According to PET-OMat-S (machine-learned potential), B_C in CK (I4_1/acd) (sublattice concentration 1/16) has a substitution energy of 2.14 eV.
At the PET-MAD-S 1.6 (machine-learned potential) level, Zr_Hf in AlHf2Ni2Sb (Fdd2) (sublattice concentration 1/8) shows a substitution energy of -0.19 eV.
According to HSE06, K_Sr (12-fold site) in strontium pyrotantalate (Cmcm) (sublattice concentration 1/8) has a substitution energy of 5.60 eV.
According to vdW-DF3-opt2, Ge_As in AsNi5Si (P4/mmm) (sublattice concentration 1/4) (remark: doubtful: it includes the strain energy of another functional's geometry) has a substitution energy of -0.23 eV.
According to rVV10, Bi_Sn (next to 6 Se) in Ge2S3Se5Sn2 (P3m1) (sublattice concentration 1/6) (remark: doubtful: it relaxed to a cell whose proportions differ from the given one's by over 8%) has a substitution energy of 0.82 eV.
At the r2SCAN+rVV10 level, Re_Si in zincblende GeSi (F-43m) (sublattice concentration 1/27) shows a substitution energy of 3.35 eV.
According to PBEsol, Au_Si in Mn5Si3-type Si3Y5 (sublattice concentration 1/12) has a substitution energy of 0.62 eV.
At the MS1 level, Sn substituting for Ni in ZrNi2Si2 (I4/mmm) (1 in 10) (remark: doubtful: it includes the strain energy of another functional's geometry) shows a substitution energy of 3.04 eV.